Within r2SCAN, Au2CdSiTe4 (I-42m) (on the lattice of Au2ZnSiTe4) is found to have a mean distance to the nearest neighbour of 2.601 Å and a mean distance from the Cd site to its 4 nearest neighbours of 2.808 Å.
Within r2SCAN, monoclinic sodium copper zirconium selenide Na$_{2}$Cu$_{2}$ZrSe$_{4}$ (C2/m) (on the lattice of Na2Cu2ZrS4) is found to have a mean distance to the nearest neighbour of 2.509 Å and a mean distance from the Se site to its first shell of neighbours of 2.624 Å.
Within r2SCAN, tetragonal titanium tantalum vanadium germanide Ti$_{2}$TaVGe$_{2}$ (P-4m2) (on the lattice of Ti2ZrVGe2) is found to have a mean distance to the nearest neighbour of 2.664 Å and a mean distance from the Ta site to its 8 nearest neighbours of 2.672 Å.
Within r2SCAN, zinc blende BeTe (+3.38% shear strain between [110] and [001]) is found to have a mean distance to the nearest neighbour of 2.431 Å, a shortest distance from Te to its first shell of neighbours of 2.431 Å and a longest distance from Te to its first shell of neighbours of 2.475 Å.